DFT results

* Al [Fm3̄m, #225], Cu_Al-H_i pair, 108-site supercell, pair separation 3.27 Å, 2 common host neighbors, H coordinated by 4 Al: r2SCAN minimum H-Al distance 1.84 Å
* NbAl₃ [I4/mmm, #139], bound H–vacancy pair, with the vacancy on the Nb site,, nearest neighbors of H: 4 Al: r2SCAN minimum H-Al distance 2.02 Å, off-centre distance of hydrogen from the closest ideal niobium site (vacated) 1.68 Å
* V2AlC [P63/mmc], interstitial H, another low site, H next to 1 Al and 3 V, 1.53 Å from the nearest ideal Al site: r2SCAN minimum H-Al distance 1.68 Å, minimum H-V distance 1.80 Å
* Σ5 (210)[001] symmetric tilt grain boundary in L1_2-type Al₃Sc doped with interstitial hydrogen, solute coverage of 2.68 nm⁻²: r2SCAN minimum H-Al distance 1.78 Å, minimum H-Sc distance 2.03 Å, Δδn (normal expansion, relative to clean GB) 0.02 Å
* CuAl2 [I4/mcm], interstitial H, most stable site, H next to 2 Al: r2SCAN minimum H-Al distance 1.63 Å, shortest distance from H to any Al site of the undistorted host lattice 1.35 Å
* ScAl [Pm3̄m, #221], bound H–vacancy pair, with the vacancy on the Al site,, H coordinated by 1 Al and 4 Sc: r2SCAN minimum H-Al distance 1.83 Å, minimum H-Sc distance 2.30 Å, off-centre distance of hydrogen from the closest ideal aluminum site (vacated) 1.67 Å
* AuAl2 [Fm-3m], H migration by the interstitial mechanism, at the highest saddle for diffusion in three dimensions, H next to 2 Al and 2 Au: r2SCAN minimum H-Al distance 1.74 Å, minimum H-Au distance 2.12 Å, shortest distance from H to any Al site of the undistorted host lattice 1.50 Å, jump length λ of the hydrogen atom 0.84 Å